DFT results

α-cristobalite SiO2(101) with 4.9 single silanols per nm², reaction O-Cu(acac)* + H2O → O-Cu(OH)* + Hacac (co-reactant's ligand exchange; following O-H* + Cu(acac)2 → O-Cu(acac)* + Hacac; the grafted Cu is bonded to one O of the surface), 1.63 nm² cell
functional: r²SCAN+rVV10
remark: the saddle may be that of another motion
d(Cu–O) at the TS (bond formed): 1.82 Å
TS bond distance H-O, shorter of the two bonds formed in the reaction: 0.97 Å
distance between H and O at the transition state, the longer of two bonds the reaction forms: 1.01 Å
TS bond length of the shorter of the two O–H bonds that are cleaved: 1.54 Å
transition-state interatomic distance of the O–H bond broken in the reaction, larger of two values: 2.30 Å
TS bond length of the shorter of the two Cu–O bonds that are cleaved: 1.91 Å